Computed values

Within a mean-field microkinetic model on r²SCAN+rVV10//rev-vdW-DF2 (worse than guessing on published processes), thermal ALD of Rh on Rh(111) from Rh(Me-amd)(CO)2, then B2H6 (doses: 10 Pa for 2 s then 100 Pa for 10 s, with 5 s purges, Me-amd: N,N'-dimethylacetamidinate) (remark: this model missed its lab check; the model has no sink for the precursor's carbon, so any that stays limits growth; saturation is unsure, as dense layers rebuild the surface; the slab's lower magnetic state isn't used; no growth of Rh, with solid BN favoured; that may be false, as this functional puts deposition too far uphill; not yet steady) is found to have a net Rh growth per cycle (100 °C) of 0.0067 atoms/nm².